Computed values

Q: What does HISS give for three-coordinated Si bonded to one Ge, one O and one Si near the interface of HfO₂/SiO₂ on Si₀.₅Ge₀.₅(001) biaxially strained to Si (0.4 Å into the Si0.5Ge0.5 from interface 4, the lower (001) face of Si0.5Ge0.5 against SiO2, total charge +1, reaction: Si-H → bare Si + H in a nearby bond) (remark: one path at one site in one model; the same calculation in HSE06 missed its lab check)?
A: The saddle-point energy vs. neutral passivated site plus a hole at E_V of Si₀.₅Ge₀.₅ is 3.07 eV and the FS energy w.r.t. neutral passivated site + h⁺ at E_VBM(Si₀.₅Ge₀.₅) is 2.05 eV.